1. β-Si3N4(0001) with a mixed termination of 6.0 NH2 nm⁻² and 6.0 NH nm⁻², etch step (*N)2(*NH)Si(CF3) + HF(g) + H2O(g) → (*N)2SiF(CF3) + *NH2 + H2O(g) (HF breaking the Si-N back bond (to *NH), with H2O as the proton's relay), periodic slab with a lateral area of 1.50 nm²: r2SCAN+rVV10 (remark: the path runs on past a lower adduct) bond length d_Si–F in the product for the bond formed in the reaction 1.67 angstrom, bond length d_N–H in the product for the bond formed in the reaction 1.00 angstrom